DFT results

According to r2SCAN, a 2D sheet of WTe2 (two layers, parallel, Te over Te) has an electron affinity χ of 3.6 eV. According to LDA, a sheet of Al2SeS (two layers, parallel, Se over S) has an electron affinity χ of 4.1 eV. At the r2SCAN level, a 2D sheet of CdI2 (two layers, turned 180°, I over a deeper I) shows an electron affinity χ of 3.8 eV. According to PBEsol+D3, a 2D sheet of BiSbSeTe2 (two layers, parallel, Te over Se) (remark: doubtful) has an electron affinity χ of 4.3 eV. According to HSE06@PBE, a 2D sheet of HfS2 has an electron affinity χ of 4.8 eV. According to LDA, a 2D sheet of ordered In0.5Ga0.5Se (two layers, parallel, Se over In) (remark: doubtful) has an electron affinity χ of 4.9 eV. According to LDA, a sheet of WSSe (two layers, parallel, S over a hollow) (remark: doubtful) has an electron affinity χ of 3.5 eV. At the r2SCAN+D4 level, a 2D sheet of ordered In0.5Ga0.5Te (two layers, parallel, Te over a hollow) (remark: doubtful) shows an electron affinity χ of 3.8 eV.